Calculated properties

formula	symmetry	system	method	remark	result
3C-SiC	F4̄3m	lithium interstitial (Liᵢ)	HSE06 + a hydrogenic model with r2SCAN's band mass	a lower state may be missing; this method missed its lab check	transition level ε(1+/0) measured from the VBM 2.19 eV; transition level ε(1+/0) measured down from the CBM 0.04 eV
gas-phase elimination of an atomic chlorine anion from TaFCl₃⁻ to leave TaFCl₂	-	-	ωB97M-V//ωB97X-D3(BJ)	not checked against measurements; spin-contaminated; a ground state's spin is unsure	fragmentation energy at 0 K 2.60 eV
amorphous In-Zn oxide (In:Zn = 1:5)	-	O atom (bonded to 1 In and 3 Zn at 1.92 to 2.10 Å), defect-free, quenched sample 2	HSE06 on r2SCAN geometries	such values missed their lab check; a learned potential made the glass	¹⁷O QCC (C_Q) -1.66 MHz
BCl₃ adsorbate on a dried a-SiO₂ slab with strained, exposed Si and 1.4 free OH groups/nm²	-	undissociated, 0.69 molecules/nm²	r2SCAN+rVV10	one small patch, and a learned potential made the glass; the surface is metastable, as it has a lower form; at best metastable, as a reacted form is lower in r2SCAN+rVV10	length of the shortest adsorbate-to-surface B-O bond 1.63 angstrom; largest B-Cl bond length change upon adsorption 0.094 angstrom
beta-Si₃N₄	P6₃/m	pair made of hafnium on the silicon site and carbon on the silicon site (Hf_Si–C_Si), q = -3, point group C1	r2SCAN	the defect has a further local mode, which wasn't calculated	mean separation of the defect's carbon atom from 2 neighbouring nitrogen atoms 1.406 angstrom; total spin magnetic moment 1 μ_B
gaseous Pt(CO)2(NCMe)	-	name: (acetonitrile)dicarbonylplatinum	ωB97M-V without VV10//ωB97X-D3(BJ)	-	dipole moment 8.06 D
the reaction MoO2(acac)2* → MoO2(acac)* + acac* on Mo(110) precovered with 9.1 H per nm²	-	1.75 nm² cell, acac: acetylacetonate	harmonic transition-state theory on rev-vdW-DF2	this method missed its lab check on clean surfaces' barriers; the barrier may be too high, as the path starts above the reactants' lowest state; the path may rise further; only an estimate, as no saddle converged; may be too fast, as any rise to the separated fragments isn't counted	log10 of the forward rate coefficient in s⁻¹ at 200 °C -0.6; log10 of the forward rate coefficient in s⁻¹ at 300 °C 1.7; log10 of the forward rate coefficient in s⁻¹ at 400 °C 3.4; log10(s_r) at 300 °C, with s_r the reactive sticking coefficient without blocking by the layer 0.0
clean W(110)	-	tetrakis(dimethylamido)hafnium adsorbed on a full inhibitor layer of aniline (bound by aniline → C6H6N* + ½ H2; 2.0 per nm²), less one molecule per cell,, 1.48 nm² supercell	r2SCAN+rVV10	not checked against measurements	non-dissociative adsorption energy (negative if bound) -2.50 eV
antipolar Pbca ZrO₂ co-doped with 12.5% La and 6.25% Ti on the cation sublattice and charge-compensated by 3.12% vacancies on the O sublattice	-	cell and ions relaxed to zero stress, single Zr₂₆La₄Ti₂O₆₂ SQS cell	PBEsol	not checked against measurements	computed energy gap (counting any defect levels) 3.20 eV
polar orthorhombic (Pca21) HfO2 with Sc on 6.25% of the cation sites and Ta on 6.25% of the cation sites	-	stress-free, one quasi-random Hf28Sc2Ta2O64 cell	HSE06	not checked against measurements	computed energy gap (counting any defect levels) 5.45 eV
CH₃NH₂* → CH₃NH* + H* on Co/Si-terminated CoSi(100)	-	-	harmonic transition-state theory on optB88-vdW//rev-vdW-DF2	the same calculation in rev-vdW-DF2 missed its lab check on barriers	log10 of the forward rate coefficient in s⁻¹ at 200 °C 1.6; log10 of the forward rate coefficient in s⁻¹ at 300 °C 3.6; log10 of the forward rate coefficient in s⁻¹ at 400 °C 4.9; log10 of the reverse rate constant in s⁻¹ at 300 °C, per site at unit coverages 3.4; base-10 logarithm of the reactive sticking coefficient at 300 °C -1.3
2H-WSe₂	P6₃/mmc	palladium interstitial (Pdᵢ), optimal growth conditions for doping, Pd at -0.07 eV on a chemical-potential scale where the pure element is 0	r2SCAN+rVV10 with HSE06 band edges	a lower state may be missing; the defect may not keep this charge in a larger cell; not checked against measurements	charge-state +2 formation energy (E_F at the VB maximum) 2.04 eV; charge-state +1 formation energy (E_F at the VB maximum) 1.80 eV